Computed values

bare (110)-oriented tantalum surface, ordered monolayer of the thiol C11H24OS (R-SH → RS* + ½ H2, R = 11-hydroxyundecyl) | r2SCAN+rVV10 on rev-vdW-DF2 geometries (remark: this kind of calculation missed its lab check) | packing density with the lowest energy per molecule (out of 3.72, 4.35 and 5.21) 3.72 molecules/nm²
a-Ga-Zn-O (cation ratio Ga:Zn = 1:2), Zn atom (neighbours O at 1.91, 1.95, 1.96 and 2.13 Å; nearest metal Zn at 2.82 Å; 4.65 Å from the defect) at an O vacancy (charge +1; the missing O was bonded to 1 Ga and 2 Zn; nearest metals Ga at 1.6 Å, Zn at 1.9 Å, Zn at 2.1 Å, Ga at 2.9 Å and Zn at 3.4 Å) | DFT-r2SCAN (remark: a learned potential made the glass; this form is never the stable one in HSE06) | net s spin on the atom (in its PAW sphere) 0.002 electrons | net p spin on the atom (in its PAW sphere) 0.002 electrons | net d spin on the atom (in its PAW sphere) 0.001 electrons
indium phosphide [No. 216], ordered alloy with B substituting for 1 of 8 In atoms, charge-neutral In7BP8 cell with F-43m symmetry, sheared on the (111) plane in the [11-2] direction, remaining stresses relaxed to zero | DFT-r2SCAN | volume change (at 21% shear strain) -1.4 % | volume change (at 24.5% shear strain) -1.9 % | volume change (at 28% shear strain) -2.6 % | volume change (at 29.8% shear strain) -2.9 %
second intermediate in the aqueous cleavage of the Si-Si bond of SiH2-Si on an edge of a ten-atom cage cut from silicon and capped with H, as on a (100) face (a cluster model of silicon) by HF, 3 further explicit waters, etchant at 1 mol/L, associative path; at this point: with the bond broken and a new group on the center | B3LYP-D4/C-PCM | Si-Si distance (bond to the leaving group) 2.979 Å | Si-F distance (new bond) 1.696 Å | angle between the new bond and the bond to the leaving group 171 degrees
diamond (carbon), In_{C}, charge +1, spin 1, about C3v symmetry, nucleus: C with 4 C at 1.52 to 1.55 Å, 2.28 Å from the atom with the most spin, mean of 6 alike | PBEsol on HSE06 geometries | isotropic ¹³C hyperfine coupling a 8.96 MHz | axial ¹³C hyperfine coupling b (A∥ = a + 2b) 2.53 MHz | net spin on the atom (in its Voronoi cell) 0.037 electrons
SiO2 on 4H-SiC(1-100), C atom (bonded to 1 H at 1.09 Å and 3 Si at 1.88 Å; bonded to the added H; 4.0 Å into the 4H-SiC from the interface) at interstitial H (charge +1; 2.9 Å into the 4H-SiC from the interface) in a stack | r2SCAN ΔSCF on HSE06 geometries (remark: atoms' shifts narrowly missed their lab check; one small model of the interface) | core-level C 1s binding-energy shift (relative to the same atom without the defect) 0.89 eV
the reaction Al(CH3CH(CH2)CH3)2(EtCp)* → Al(CH3CH(CH2)CH3)2* + (EtCp)* on Al/Ru-terminated RuAl(110) | rev-vdW-DF2 | Al-C distance in the transition state (breaking bond) 2.75 Å | magnitude of the transition state's imaginary frequency (rigid slab) 105 cm-1 | net Bader charge on the adsorbate in the transition state -0.16 e | zero-point correction to the forward barrier 0.02 eV
a-La2O3/a-HfO2 interface with a nearby oxygen vacancy, 0.5 Å into the amorphous La2O3 from interface 1, total charge 0, reaction: the O vacancy + H2 → 2 H on its cations | RPBE (remark: one path at one site in one model; the H2 is bound to the site; not checked against measurements) | energy of the final state relative to the neutral site alone and H2 in the gas -1.54 eV
otherwise clean Si(001)-2×1 with an in-plane strain of +1.5%, reaction SiH2Cl* → SiHCl* + H* (decomposition of an adsorbed fragment; the group's H moves to a surface Si atom that is two bonds from its site) at the two atoms of one dimer (Si-SiH2Cl and Si-Cl), 2.44 nm² simulation cell | transition-state theory on RPBE//r2SCAN+rVV10 (remark: r2SCAN+rVV10 missed its lab check on barriers; a bare dimer is flat rather than buckled in some state; a spin crossing wasn't calculated; on this stretched face a flat dimer may be lower; the reference surface relaxed to a lower form) | log10 of the rate constant of crossing the barrier in s⁻¹ (400 °C) 4.9 | log10 of the rate constant of crossing the barrier in s⁻¹ (600 °C) 6.8 | log10 of the rate constant of crossing the barrier in s⁻¹ (800 °C) 7.9 | log10 of the rate constant of crossing the barrier in s⁻¹ (1000 °C) 8.8
bare anatase TiO2(101), reaction AlMe2(OiPr) → AlMe(OiPr)* + Me* (dissociative adsorption), 1.16 nm² cell | r2SCAN+rVV10 (remark: so low a frequency is only rough) | lower bound on the transition state's imaginary frequency 76 cm-1
bare (110)-oriented molybdenum surface, ordered monolayer of the thiol C11H25NS (R-SH → RS* + ½ H2, R = 11-aminoundecyl), 3.58 molecules/nm², 1 per cell | BEEF-vdW on rev-vdW-DF2 geometries (remark: this kind of calculation missed its lab check; such changes were mostly too negative) | change in work function on coating -2.22 eV
shorted metal-ferroelectric-metal structure of Pca2_1 ZrO2(001) with Mo(110) as top and bottom electrodes, 8 cation planes thick, bcc Mo strained to fit the film, abrupt single-domain model, polarization counted from cubic fluorite, with 1/2 O removed and 1/2 N added for each outermost cation at its top interface, polarized away from the top interface | TASK on r2SCAN+rVV10 geometries (remark: not checked against measurements) | shift of the top interface's electron barrier from the stoichiometric interface's -0.12 eV
HfO2 [Pca21], Ti on Hf's site, charge -1, spin 1/2, about C1 symmetry, nucleus: O with 3 Hf at 2.09 to 2.20 Å and 1 Ti at 2.18 Å, 2.18 Å from the atom with the most spin | DD-PBE0 on HSE06 geometries (remark: the electron may be partly the host's own) | isotropic ¹⁷O hyperfine coupling a 1.77 MHz | axial ¹⁷O hyperfine coupling b (A∥ = a + 2b) -2.08 MHz | quadrupole coupling eQVzz/h of ¹⁷O -1.54 MHz | net spin on the atom (in its Voronoi cell) 0.013 electrons
bare, unpassivated (-111) surface of the monoclinic polymorph of ZrO2, surface Zr atom (bonded to 6 O and H; 0.9 Å below the adsorbate-free surface's top heavy atom) beside intact adsorbed SiH3(NiPr2), surface concentration Γ = 0.75 nm⁻² | HSE06 ΔSCF on r2SCAN+rVV10 geometries (remark: its lab check passed, but had no case like this; its calibration, in a metal, may not carry over; less sure for a transition metal in a compound) | core-level Zr 3d5/2 binding energy (from the vacuum level of the adsorbate-free surface, calibrated to one measured line) 186.34 eV
Sn(NMe2)4 adsorbed on Ge(100)-(2×1), with one OH and one H on each dimer, and every OH on the same side of the row, undissociated, 0.78 molecules/nm² | rev-vdW-DF2//r2SCAN+rVV10 (remark: not checked against measurements; at best metastable, as a reacted form is lower in r2SCAN+rVV10) | adsorption energy (negative if bound) -1.00 eV
heavily tellurium-doped GaP (F-43m, 1.5×10²¹ dopant atoms/cm³ on 6.25% of the phosphorus sites), periodic charge-neutral doping, pristine r2SCAN lattice constants, SOC not included | HSE06 on r2SCAN geometries (remark: this method missed its lab check) | calculated change in the band gap (undoped host with as many electrons in jellium) -0.061 eV